First-principles data

Compound, System, Theory, Remark, Result
monoclinic HfO2, "defect pair of a Hf vacancy and Si replacing Hf, charge -3, spin 1/2, about C1 symmetry, nucleus: Hf with 7 O at 2.02 to 2.26 Å, 3.65 Å from the atom with the most spin", hybrid DFT (HSE06), -, atomic spin population (Voronoi partitioning) 0.000 electrons
w-AlN, "P replacing Al, defect charge of +2", DFT (PBEsol), -, d(P–N) for the 4 closest N atoms 1.70 angstrom; force constant k of the P–N stretch (4 nearest N atoms) 13.5 eV/Å²
acid hydrolysis of the In–Sb bond in the InSb cluster model In(OH)2(H2O)-SbH2 by aqueous H3O⁺, "3 additional explicit water molecules, 1 M etchant, hydrolysis", PBE0-D3(BJ)/SMD//B3LYP-D4, "this method missed its lab check; the change with temperature is unreliable; the metal has fewer neighbors than in many solids, so may react far more easily than its film; the metal may hold too few waters; ωB97M-V's barriers on metals are below measured ones", lg(k/s⁻¹) per bond from Eyring theory at 80 °C and c(etchant) = 1 mol/L -5.3; lg(k/s⁻¹) per bond from Eyring theory at 160 °C and c(etchant) = 1 mol/L -1.9
zinc-blende SiGe, "Ga hopping between interstitial positions, an ordered alloy, path: the lowest for long-range travel, charge +1", DFT (r2SCAN), not checked against measurements, "E_m(ΔV/V_0 = -1.5%, hydrostatic strain) 1.437 eV; E_m(ΔV/V_0 = +1.5%, hydrostatic strain) 1.377 eV; lowest migration barrier over all orientations under -2% biaxial strain in the (001) plane 1.440 eV; lowest migration barrier over all orientations under +2% biaxial strain in the (001) plane 1.336 eV; migration energy at -1% strain under uniaxial stress along [110], most favorable orientation 1.370 eV; migration energy at +1% strain under uniaxial stress along [110], most favorable orientation 1.343 eV"
gaseous CuCl, "N2 bath gas at 100 Pa, reactant at 10 Pa", r²SCAN-D4//PBE0-D3(BJ), not checked against measurements, "log10 f_monomer at equilibrium, formula-unit basis, 100 °C -21.0; log10 f_monomer at equilibrium, formula-unit basis, 200 °C -14.7; log10 f_monomer at equilibrium, formula-unit basis, 300 °C -10.7; log10 f_monomer at equilibrium, formula-unit basis, 400 °C -7.9"
"hydroxylated α-Al2O3(0001) with 15.3 bridge-bonded OH per nm², in which 15.3 OH per nm² have been substituted by Cl", "reaction OH(surface) + 1/2 Cl2(g) → Cl(surface) + 1/2 O2(g) + 1/2 H2(g), 1.37 nm² surface cell", RPBE//r²SCAN+rVV10, "not checked against measurements; a rebuilt layer, which a real surface needn't reach", mean energy of reaction for building up this coverage from zero 1.74 eV
bare (001) surface of C54-TiSi2, "surface Ti atom (bonded to 8 Si, and to P of the adsorbate; level with the adsorbate-free surface's top heavy atom) beside intact adsorbed PH3, adsorbate coverage of 0.64 per nm²", RPBE ΔSCF on r²SCAN+rVV10 geometries, "its lab check passed, but had no case like this; the thin slab distorts; the surface is metastable, as it has a lower form; at best metastable, as a reacted form is lower", titanium 2p3/2 core-electron binding energy shift (ΔCEBE) from the same level in the substrate 0.32 eV
amorphous InGaO_x (In/Ga = 1/1), "O atom (bonded to 4 In; 3.27 Å from the defect) at interstitial H (charge -1; as a hydroxyl; nearest metals Ga at 2.5 Å, In at 2.6 Å, In at 2.8 Å, In at 2.9 Å and In at 3.0 Å)", LAK on r²SCAN geometries, "such values missed their lab check; a learned potential made the glass; metals trap two of the electrons, and in HSE06 such forms are almost never as stable as charge +1; includes a lasting rearrangement of the glass", ¹⁷O quadrupole coupling constant (C_Q) 2.18 MHz
bare Co(0001) slab, "reaction MoCl5 → MoCl4* + Cl* at a full inhibitor layer of 3-hexyne (bound by hexyne → C6H9* + ½ H2; 3.4 per nm²), 1.47 nm² supercell", rev-vdW-DF2//r²SCAN+rVV10, "not checked against measurements; from a constrained structure, not a true saddle; the adsorbed precursor is ionized, so this holds only at about one per cell", E_a from the adsorbed state 0.47 eV
amorphous InGaZnO4, "Ga atom (bonded to 4 O; 3.48 Å from the defect) at interstitial H (charge -1; as H on metal; nearest metals Zn at 1.7 Å, Ga at 1.9 Å, In at 3.0 Å, In at 3.3 Å and Zn at 3.4 Å)", LAK on r²SCAN geometries, such values missed their lab check; a learned potential made the glass; usually not the lowest form at this charge, ⁷¹Ga QCC (C_Q) -18.7 MHz
aqueous [Pd(CH3N5)(OH)(H2O)2]⁺ ion, "square planar, singlet, ligand bound by 1 ring N, protonated at ring N; ligand, in any protonation state: 5-aminotetrazolate", ωB97M-V/SMD//B3LYP-D4 with no outer waters, -, Pd partial atomic charge (IAO) 0.97 e; intrinsic atomic orbital charge on the 5-aminotetrazolate ligand 0.25 e; mean IAO charge of the aqua ligands 0.16 e; IAO partial charge of the OH ligand -0.54 e; highest IAO charge on any H atom 0.447 e
gaseous IrF6, name: iridium hexafluoride, ωB97M-V//ωB97X-D3(BJ), -, F 2p component of the MO emptied upon vertical ionization 54 %; Ir 5d component of the MO emptied upon vertical ionization 44 %; root-mean-square radius of the orbital emptied on vertical ionisation 1.5 angstrom